Calculated properties

1. reaction Ru(C6H6)(chd)* → Ru(C6H6)* + chd* on Ru(0001) precovered with 7.5 NH per nm², 1.59 nm² cell, chd: 1,3-cyclohexadiene: r²SCAN+rVV10//rev-vdW-DF2 (remark: the same calculation in rev-vdW-DF2 missed its lab check on clean surfaces' barriers; DFT didn't follow the whole path) barrier height from the adsorbed reactant to the transition state 2.26 eV, E_TS − E(gas-phase reactant) 1.16 eV
2. loss of one B atom from adsorbed BN(CH3)2 to the Mo(111) surface, leaving N(CH3)2* and B*: r²SCAN+rVV10//rev-vdW-DF2 (remark: the same calculation in rev-vdW-DF2 missed its lab check) barrier height from the adsorbed reactant to the transition state 1.11 eV
3. loss of one H atom from adsorbed CH2CHC to the Ir(111) surface, leaving CHCHC* and H*: r²SCAN+rVV10//rev-vdW-DF2 (remark: the same calculation in rev-vdW-DF2 missed its lab check) barrier height from the adsorbed reactant to the transition state 0.63 eV